| Crystal | Case | Method | e²qQ/h for ⁶⁹Ga [MHz] | Asymmetry of the EFG tensor | Local spin population from Voronoi analysis [electrons] | s-orbital spin population in the atom's PAW sphere [electrons] | p-orbital spin population in the atom's PAW sphere [electrons] |
|---|---|---|---|---|---|---|---|
| alpha-GaN | Li_Ga-Mn_Ga pair, charge 0, spin 1, about Cs symmetry, nucleus: Ga with 4 N at 1.93 to 2.01 Å, 3.2 Å from the atom with the most spin, mean of 2 alike | HSE06 | 20.1 | 0.20 | 0.008 | 0.003 | 0.006 |